Relaxed structures from a DFT study of B on C's site in SiC (F-43m)

They can include metastable forms and reference structures, such as a clean host or a free molecule. Learned potentials proposed many of the starting structures, and made any amorphous part.

A periodic cell (BC107Si108, charge -1), relaxed in HSE06:
216
Lattice="0 13.0701 0 -13.0701 0 0 0 0 13.0701" pbc="T T T"
Si -8.714 0 0.001
Si -4.356 -0.001 0
Si 0 0 0
Si -10.891 2.179 -0.001
Si -6.537 2.171 0.007
Si -2.177 2.178 0
Si -4.35 4.358 0.007
Si 0 4.356 0.001
Si -10.899 6.533 0.007
Si -2.178 6.535 0.001
Si -8.712 8.72 0.007
Si -4.357 8.713 -0.001
Si -0.001 8.714 0
Si -10.892 10.893 0
Si -6.535 10.892 0.001
Si -2.178 10.892 0
C -11.982 1.088 1.09
C -7.623 1.081 1.097
C -3.266 1.088 1.09
C -9.804 3.266 1.092
C -5.443 3.264 1.093
C -1.089 3.266 1.091
C -11.989 5.447 1.097
C -7.624 5.446 1.088
C -3.259 5.445 1.097
C -9.806 7.627 1.093
C -5.444 7.626 1.092
C -1.089 7.626 1.091
C -11.982 9.804 1.09
C -7.625 9.811 1.097
C -3.267 9.803 1.09
C -9.804 11.981 1.091
C -5.444 11.981 1.091
C -1.089 11.981 1.09
Si -10.892 0 2.178
Si -2.178 0 2.178
Si -8.714 2.177 2.178
Si -4.356 2.178 2.179
Si 0 2.178 2.178
Si -10.893 4.356 2.178
Si -6.535 4.357 2.176
Si -2.176 4.357 2.181
Si -8.713 6.535 2.176
Si -4.356 6.535 2.178
Si -0.003 6.535 2.181
Si -10.892 8.714 2.179
Si -6.535 8.714 2.178
Si -2.178 8.714 2.178
Si -8.713 10.894 2.181
Si -4.356 10.892 2.178
Si 0 10.892 2.178
Si -6.535 13.067 2.181
C -9.804 1.087 3.267
C -5.444 1.087 3.268
C -1.089 1.088 3.267
C -11.983 3.266 3.267
C -7.624 3.267 3.267
C -3.266 3.266 3.268
C -9.803 5.446 3.267
C -5.445 5.446 3.267
C -1.089 5.446 3.267
C -11.983 7.626 3.268
C -7.624 7.625 3.267
C -3.266 7.626 3.267
C -9.804 9.804 3.268
C -5.444 9.804 3.267
C -1.089 9.803 3.267
C -11.982 11.981 3.267
C -7.624 11.981 3.267
C -3.267 11.981 3.267
Si -4.356 0 4.357
Si 0 0 4.356
Si -10.892 2.178 4.356
Si -6.535 2.177 4.357
Si -2.178 2.178 4.357
Si -8.713 4.357 4.359
Si -4.356 4.356 4.357
Si -0.003 4.357 4.354
Si -10.893 6.535 4.356
Si -6.535 6.535 4.359
Si -2.176 6.535 4.354
Si -8.714 8.714 4.357
Si -4.356 8.714 4.356
Si 0 8.714 4.357
Si -10.892 10.892 4.357
Si -6.535 10.894 4.354
Si -2.178 10.892 4.356
Si -8.713 13.068 4.354
C -11.982 1.088 5.444
C -7.625 1.081 5.437
C -3.267 1.088 5.445
C -9.806 3.264 5.442
C -5.444 3.266 5.443
C -1.089 3.266 5.444
C -11.989 5.445 5.437
C -7.624 5.446 5.446
C -3.259 5.447 5.437
C -9.804 7.626 5.443
C -5.443 7.627 5.442
C -1.089 7.626 5.444
C -11.982 9.803 5.445
C -7.623 9.811 5.437
C -3.266 9.804 5.444
C -9.804 11.981 5.444
C -5.444 11.981 5.444
C -1.089 11.981 5.445
Si -10.892 -0.001 6.534
Si -6.535 0 6.534
Si -2.178 0 6.534
Si -8.712 2.171 6.528
Si -4.357 2.179 6.535
Si -0.001 2.178 6.534
Si -10.899 4.358 6.528
Si -6.535 4.356 6.541
Si -2.178 4.356 6.534
Si -8.714 6.536 6.541
Si -4.35 6.533 6.528
Si 0 6.535 6.534
Si -10.891 8.713 6.535
Si -6.537 8.72 6.528
Si -2.177 8.714 6.534
Si -8.714 10.892 6.534
Si -4.356 10.893 6.534
Si 0 10.892 6.534
C -9.806 1.085 7.621
C -5.444 1.086 7.622
C -1.089 1.087 7.622
C -7.627 3.244 7.601
C -11.985 3.264 7.621
C -3.265 3.266 7.622
C -9.826 5.443 7.601
C -5.422 5.449 7.601
C -1.089 5.446 7.623
C -11.984 7.626 7.622
C -7.621 7.648 7.601
C -3.263 7.627 7.621
C -9.804 9.805 7.622
C -5.443 9.807 7.621
C -1.089 9.804 7.623
C -11.983 11.981 7.622
C -7.624 11.981 7.623
C -3.266 11.981 7.622
Si -8.713 0.002 8.713
Si -4.356 0 8.713
Si -10.899 2.171 8.715
Si -6.535 2.185 8.713
Si -2.178 2.177 8.713
Si -8.727 4.343 8.699
Si -13.068 4.357 8.713
Si -4.363 4.356 8.713
Si -10.885 6.535 8.713
Si -6.521 6.549 8.699
Si -2.181 6.535 8.713
Si -8.714 8.707 8.713
Si -4.35 8.72 8.715
Si 0 8.714 8.713
Si -10.893 10.892 8.713
Si -6.535 10.889 8.713
Si -2.176 10.894 8.713
Si -0.003 13.067 8.713
C -11.989 1.081 9.802
C -7.624 1.09 9.802
C -3.259 1.081 9.803
C -9.826 3.244 9.799
C -5.422 3.244 9.805
C -1.089 3.267 9.802
C -11.98 5.446 9.802
B -7.624 5.446 9.802
C -3.268 5.446 9.802
C -9.826 7.648 9.805
C -5.422 7.648 9.799
C -1.089 7.625 9.802
C -11.989 9.811 9.803
C -7.624 9.802 9.802
C -3.259 9.811 9.802
C -9.803 11.981 9.802
C -5.445 11.981 9.802
C -1.089 11.981 9.802
Si -10.893 0 10.892
Si -6.535 0.002 10.891
Si -8.714 2.185 10.892
Si -4.35 2.171 10.89
Si 0 2.177 10.892
Si -6.521 4.343 10.905
Si -10.885 4.356 10.892
Si -2.181 4.357 10.891
Si -13.068 6.535 10.891
Si -8.727 6.549 10.905
Si -4.363 6.536 10.892
Si -10.899 8.72 10.89
Si -6.535 8.707 10.892
Si -2.178 8.714 10.892
Si -8.713 10.889 10.891
Si -4.356 10.892 10.892
Si -0.003 10.894 10.892
Si -2.176 13.067 10.892
C -9.804 1.086 11.982
C -5.443 1.085 11.984
C -1.089 1.087 11.982
C -7.621 3.244 12.004
C -11.984 3.266 11.982
C -3.263 3.264 11.984
C -9.826 5.449 12.004
C -5.422 5.443 12.004
C -1.089 5.446 11.981
C -11.985 7.627 11.984
C -7.627 7.648 12.004
C -3.265 7.626 11.982
C -9.806 9.807 11.984
C -5.444 9.805 11.982
C -1.089 9.804 11.982
C -11.983 11.981 11.982
C -7.624 11.981 11.981
C -3.266 11.981 11.982
Si -8.714 4.356 13.063
Si -6.535 6.535 13.063

A periodic cell (BC107Si108, net moment 1 μB), relaxed in HSE06:
216
Lattice="0 13.0701 0 -13.0701 0 0 0 0 13.0701" pbc="T T T"
Si -8.715 -0.001 0
Si -4.356 -0.001 0
Si 0 0 -0.001
Si -10.893 2.177 -0.001
Si -6.537 2.178 0.002
Si -2.178 2.178 -0.001
Si -8.717 4.356 0.002
Si -4.359 4.359 0.001
Si 0.001 4.356 0
Si -10.895 6.536 0.004
Si -6.537 6.537 0.002
Si -2.178 6.538 0.002
Si -8.715 8.715 0.004
Si -4.356 8.717 0.002
Si 0.001 8.715 0
Si -10.892 10.893 0
Si -6.536 10.895 0.004
Si -2.177 10.893 -0.001
C -11.982 1.089 1.087
C -7.626 1.087 1.088
C -3.267 1.089 1.086
C -9.805 3.265 1.088
C -5.446 3.267 1.089
C -1.089 3.267 1.086
C -11.982 5.446 1.087
C -7.625 5.445 1.09
C -3.267 5.446 1.089
C -9.803 7.625 1.091
C -5.445 7.625 1.09
C -1.086 7.626 1.088
C -11.98 9.803 1.089
C -7.625 9.803 1.091
C -3.265 9.805 1.088
C -9.803 11.98 1.089
C -5.445 11.982 1.087
C -1.088 11.982 1.087
Si -10.892 -0.001 2.177
Si -2.177 0 2.176
Si -8.716 2.175 2.175
Si -4.356 2.176 2.177
Si 0 2.177 2.176
Si -10.894 4.355 2.175
Si -6.535 4.355 2.179
Si -2.176 4.356 2.177
Si -13.065 6.536 2.174
Si -8.713 6.535 2.179
Si -4.355 6.535 2.179
Si -10.89 8.714 2.179
Si -6.534 8.713 2.179
Si -2.175 8.716 2.175
Si -8.714 10.89 2.179
Si -4.355 10.894 2.175
Si 0.001 10.893 2.177
Si -6.536 13.065 2.174
C -9.804 1.086 3.265
C -5.446 1.078 3.256
C -1.088 1.088 3.265
C -11.981 3.265 3.264
C -7.627 3.262 3.262
C -3.265 3.265 3.264
C -9.807 5.444 3.262
C -5.444 5.444 3.268
C -1.078 5.446 3.256
C -11.978 7.625 3.266
C -7.622 7.622 3.269
C -3.262 7.627 3.262
C -9.801 9.801 3.268
C -5.444 9.807 3.262
C -1.086 9.804 3.265
C -11.98 11.98 3.266
C -7.625 11.978 3.266
C -3.265 11.981 3.264
Si -6.537 2.161 4.341
Si -8.721 4.35 4.348
Si -2.161 6.537 4.341
Si -4.349 8.721 4.348
Si 0.001 -0.001 4.354
Si -10.894 2.175 4.353
Si -2.177 2.177 4.354
Si -13.067 4.356 4.353
Si -4.354 4.354 4.356
Si -10.89 6.535 4.356
Si -6.531 6.531 4.361
Si -13.065 8.715 4.354
Si -8.711 8.711 4.358
Si -10.89 10.89 4.355
Si -6.534 10.89 4.356
Si -2.175 10.894 4.353
Si -8.715 13.065 4.354
Si -4.356 13.067 4.353
C -11.981 1.087 5.444
C -7.628 1.082 5.441
C -3.265 1.085 5.442
C -5.447 3.235 5.415
C -9.807 3.262 5.442
C -1.085 3.265 5.442
C -11.979 5.445 5.444
C -7.639 5.441 5.43
C -3.235 5.447 5.416
C -9.8 7.622 5.447
C -5.441 7.639 5.431
C -1.082 7.628 5.441
C -11.978 9.803 5.445
C -7.622 9.801 5.447
C -3.262 9.807 5.442
C -9.803 11.978 5.445
C -5.445 11.979 5.445
C -1.086 11.981 5.444
Si -13.067 2.178 6.532
Si -8.728 2.161 6.533
Si -4.363 2.171 6.524
Si -6.561 4.292 6.508
Si -10.89 4.355 6.534
Si -2.17 4.363 6.524
Si -13.067 6.537 6.532
Si -8.708 6.53 6.539
Si -4.292 6.561 6.508
Si -10.89 8.713 6.535
Si -6.53 8.708 6.539
Si -2.161 8.729 6.533
Si -13.065 10.895 6.533
Si -8.713 10.89 6.535
Si -4.355 10.89 6.534
Si -10.895 13.065 6.533
Si -6.537 13.067 6.532
Si -2.178 13.068 6.532
C -9.813 1.078 7.624
C -5.447 1.087 7.622
C -1.088 1.088 7.621
C -7.654 3.235 7.622
C -11.981 3.267 7.623
C -3.264 3.264 7.612
C -9.801 5.444 7.625
C -1.087 5.447 7.622
B -5.489 5.489 7.58
C -11.979 7.625 7.624
C -7.638 7.638 7.628
C -3.235 7.654 7.622
C -9.807 9.807 7.625
C -5.444 9.801 7.625
C -1.078 9.813 7.624
C -11.982 11.982 7.624
C -7.625 11.979 7.624
C -3.267 11.981 7.623
Si 0.001 -0.001 8.713
Si -10.893 2.176 8.713
Si -6.546 2.171 8.707
Si -2.172 2.172 8.714
Si -13.068 4.359 8.711
Si -8.713 4.354 8.715
Si -10.89 6.535 8.714
Si -2.17 6.546 8.707
Si -13.067 8.717 8.713
Si -8.721 8.721 8.72
Si -4.354 8.713 8.715
Si -10.894 10.894 8.714
Si -6.535 10.89 8.714
Si -2.176 10.893 8.713
Si -8.717 13.067 8.713
Si -4.359 13.068 8.711
Si -4.312 4.313 8.757
Si -6.561 6.561 8.778
C -11.983 1.089 9.802
C -7.627 1.085 9.804
C -3.269 1.091 9.8
C -9.805 3.265 9.804
C -5.457 3.264 9.805
C -1.091 3.27 9.8
C -11.981 5.446 9.803
C -7.654 5.447 9.834
C -3.264 5.457 9.805
C -9.807 7.627 9.807
C -1.085 7.627 9.804
C -5.447 7.654 9.835
C -11.981 9.805 9.804
C -7.627 9.807 9.807
C -3.265 9.805 9.804
C -9.805 11.981 9.804
C -5.446 11.981 9.803
C -1.089 11.983 9.802
Si -10.893 0 10.892
Si -2.178 0 10.891
Si -8.715 2.177 10.892
Si -4.355 2.172 10.898
Si 0 2.178 10.891
Si -10.893 4.356 10.893
Si -6.546 4.363 10.899
Si -2.172 4.356 10.898
Si -13.067 6.538 10.892
Si -8.728 6.537 10.908
Si -4.362 6.546 10.899
Si -10.894 8.716 10.894
Si -6.537 8.729 10.908
Si -2.177 8.716 10.892
Si -8.716 10.894 10.894
Si -4.356 10.893 10.893
Si 0 10.893 10.892
Si -6.537 13.068 10.891
C -9.804 1.088 11.981
C -5.448 1.088 11.981
C -1.09 1.091 11.979
C -11.983 3.267 11.98
C -7.627 3.265 11.984
C -3.269 3.27 11.978
C -9.813 5.446 11.991
C -5.447 5.447 11.982
C -1.088 5.448 11.981
C -11.981 7.626 11.983
C -7.628 7.628 11.987
C -3.265 7.627 11.984
C -9.804 9.804 11.983
C -5.445 9.813 11.991
C -1.088 9.805 11.981
C -11.982 11.982 11.981
C -7.626 11.981 11.983
C -3.267 11.983 11.98

A periodic cell (BC107Si108, charge -1), relaxed in HSE06:
216
Lattice="0 13.0701 0 -13.0701 0 0 0 0 13.0701" pbc="T T T"
Si -8.713 -0.001 -0.001
Si 0.001 0 -0.001
Si -10.892 2.178 -0.001
Si -2.178 2.177 -0.001
Si -13.069 4.356 -0.001
Si -4.356 4.356 0.002
Si -6.536 6.535 -0.001
Si -2.178 6.535 0.002
Si -8.713 8.713 -0.001
Si -4.357 8.714 -0.001
Si -10.891 10.891 -0.001
Si -6.535 10.891 -0.001
C -11.98 1.088 1.088
C -7.625 1.088 1.087
C -3.268 1.08 1.08
C -9.802 3.266 1.087
C -5.449 3.264 1.084
C -1.087 3.266 1.086
C -11.972 5.446 1.08
C -7.632 5.445 1.08
C -3.267 5.445 1.089
C -9.802 7.625 1.087
C -5.447 7.625 1.086
C -1.086 7.627 1.084
C -11.979 9.803 1.087
C -7.625 9.803 1.088
C -3.266 9.81 1.08
C -9.802 11.981 1.088
C -5.447 11.98 1.087
C -1.087 11.981 1.087
Si -10.892 0 2.177
Si -2.178 0 2.177
Si -8.714 2.177 2.177
Si -4.354 2.171 2.171
Si 0 2.178 2.178
Si -10.891 4.356 2.177
Si -6.542 4.358 2.171
Si -2.177 4.356 2.184
Si -13.063 6.533 2.171
Si -8.713 6.535 2.177
Si -4.357 6.535 2.184
Si -10.89 8.714 2.177
Si -6.534 8.713 2.178
Si -2.18 8.72 2.171
Si -8.713 10.891 2.177
Si -4.357 10.891 2.177
Si 0.001 10.892 2.177
Si -6.535 13.069 2.177
C -3.27 3.244 3.243
C -5.469 5.443 3.243
C -1.065 5.448 3.243
C -3.264 7.647 3.243
C -9.802 1.087 3.265
C -5.449 1.085 3.264
C -1.087 1.086 3.265
C -11.978 3.266 3.265
C -7.628 3.264 3.264
C -9.802 5.445 3.266
C -11.976 7.627 3.264
C -7.627 7.625 3.265
C -9.802 9.804 3.265
C -5.447 9.805 3.265
C -1.086 9.806 3.264
C -11.979 11.981 3.265
C -7.626 11.98 3.265
C -3.267 11.981 3.266
Si -4.37 4.343 4.342
Si -2.164 6.548 4.342
Si -13.069 0 4.356
Si -4.356 0.002 4.356
Si -10.891 2.177 4.356
Si -6.542 2.171 4.358
Si -2.177 2.184 4.356
Si -8.711 4.356 4.356
Si -0.006 4.356 4.356
Si -10.894 6.535 4.356
Si -6.528 6.535 4.356
Si -13.063 8.72 4.358
Si -8.713 8.714 4.356
Si -4.357 8.707 4.355
Si -10.889 10.894 4.356
Si -6.536 10.891 4.356
Si -2.178 10.889 4.356
Si -8.716 13.067 4.356
C -11.972 1.08 5.446
C -7.632 1.08 5.444
C -3.267 1.089 5.445
C -5.469 3.244 5.442
C -1.065 3.244 5.448
C -9.802 3.267 5.445
C -11.981 5.445 5.445
C -7.623 5.445 5.445
B -3.267 5.445 5.445
C -9.802 7.624 5.445
C -5.469 7.647 5.448
C -1.065 7.647 5.442
C -11.972 9.81 5.444
C -7.632 9.81 5.446
C -3.267 9.802 5.445
C -9.802 11.981 5.445
C -5.446 11.981 5.445
C -1.088 11.981 5.445
Si -6.536 0 6.535
Si -2.178 0.002 6.534
Si -13.063 2.171 6.533
Si -8.713 2.177 6.535
Si -4.357 2.184 6.535
Si -2.164 4.343 6.548
Si -10.894 4.356 6.534
Si -6.528 4.356 6.535
Si -8.711 6.535 6.534
Si -4.37 6.548 6.548
Si -0.006 6.535 6.535
Si -10.891 8.714 6.535
Si -6.542 8.72 6.533
Si -2.177 8.707 6.535
Si -13.069 10.891 6.535
Si -8.716 10.894 6.534
Si -4.356 10.889 6.534
Si -10.889 13.067 6.534
C -9.802 1.087 7.625
C -5.447 1.086 7.625
C -1.086 1.085 7.627
C -3.264 3.244 7.647
C -11.976 3.264 7.627
C -7.627 3.266 7.625
C -9.802 5.445 7.624
C -5.469 5.448 7.647
C -1.065 5.443 7.647
C -11.978 7.625 7.625
C -7.628 7.627 7.627
C -3.27 7.647 7.647
C -9.802 9.804 7.625
C -5.449 9.806 7.627
C -1.087 9.805 7.625
C -11.979 11.98 7.625
C -7.626 11.981 7.625
C -3.267 11.981 7.624
Si -8.713 0 8.713
Si -4.357 0 8.714
Si -10.89 2.177 8.713
Si -6.534 2.178 8.712
Si -2.18 2.171 8.72
Si -13.063 4.358 8.72
Si -8.713 4.356 8.714
Si -4.357 4.356 8.706
Si -10.891 6.535 8.714
Si -6.542 6.533 8.72
Si -2.177 6.535 8.706
Si -8.714 8.714 8.713
Si -4.354 8.72 8.72
Si 0 8.713 8.712
Si -10.891 10.891 8.713
Si -6.535 10.892 8.713
Si -2.178 10.891 8.714
Si 0.001 13.069 8.713
C -11.979 1.088 9.803
C -7.625 1.088 9.803
C -3.266 1.08 9.81
C -9.802 3.266 9.804
C -5.447 3.266 9.805
C -1.086 3.264 9.806
C -11.972 5.445 9.81
C -7.632 5.446 9.81
C -3.267 5.445 9.801
C -9.802 7.625 9.804
C -5.449 7.627 9.806
C -1.087 7.625 9.805
C -11.98 9.803 9.803
C -7.625 9.803 9.803
C -3.268 9.81 9.81
C -9.802 11.981 9.803
C -5.447 11.981 9.804
C -1.087 11.98 9.804
Si -10.891 -0.001 10.891
Si -6.535 0 10.891
Si -8.713 2.178 10.891
Si -4.357 2.177 10.891
Si 0.001 2.177 10.892
Si -10.889 4.356 10.894
Si -6.536 4.356 10.891
Si -2.178 4.356 10.889
Si -13.069 6.535 10.891
Si -8.716 6.535 10.894
Si -4.356 6.535 10.889
Si -10.891 8.713 10.891
Si -6.535 8.714 10.892
Si -2.178 8.714 10.891
Si -8.713 10.891 10.891
Si -4.356 10.894 10.894
Si 0.001 10.891 10.891
Si -2.178 13.067 10.894
C -9.802 1.088 11.98
C -5.447 1.087 11.98
C -1.087 1.087 11.98
C -11.979 3.266 11.98
C -7.625 3.266 11.98
C -3.267 3.267 11.98
C -9.802 5.445 11.98
C -5.446 5.445 11.98
C -1.088 5.445 11.98
C -11.979 7.625 11.98
C -7.626 7.625 11.98
C -3.267 7.624 11.98
C -9.802 9.803 11.98
C -5.447 9.804 11.98
C -1.087 9.804 11.98
C -11.98 11.981 11.98
C -7.625 11.981 11.98
C -3.267 11.981 11.98
Si -6.535 2.177 13.068
Si -8.716 4.356 13.067
Si -10.889 6.535 13.067
Si 0.001 8.714 13.068
Si -2.178 10.894 13.067
Si -4.356 13.067 13.067
